First-principles data

| formula | system | method | Bader charge of the reacting H atom at the transition state [e] | Bader charge of the reacting Al atom at the transition state [e] |
|---|---|---|---|---|
| native copper oxide modeled as Cu2O(100) with 5.6 bridging OH nm⁻² | reaction O-H* + AlMe2(OiPr) → O-AlMe2* + iPrOH (AlMe2(OiPr) = isopropoxodimethylaluminium), 1.43 nm² surface unit cell | r2SCAN+rVV10 | 0.61 | 2.45 |